ωB97M-V//ωB97X-D3(BJ) run on gas-phase dissociative electron attachment e⁻ + WPhF5 → WPhF4 + F⁻ (remark: not checked against measurements) finished: thermochemical onset at 0 K = 0.65 eV